Within LAK on r2SCAN geometries, a Ga atom (neighbours O at 1.84, 1.85, 1.86 and 1.93 Å; nearest metal Zn at 2.92 Å; 4.05 Å from the defect) at an O vacancy (charge +1; the missing O was bonded to 1 In and 2 Ga; nearest metals Ga at 1.5 Å, Ga at 1.7 Å, In at 2.4 Å, In at 3.4 Å and In at 3.7 Å) in amorphous InGaZnO<sub>4</sub> quenched at 270 K/ps (remark: a learned potential made the glass; this form is never the stable one in HSE06) is found to have a s-channel spin population in the atom's projector augmented-wave sphere of 0.005 electrons, a p-orbital spin population in the atom's PAW sphere of 0.006 electrons and a d contribution to the atomic spin moment inside the PAW sphere of 0.002 electrons.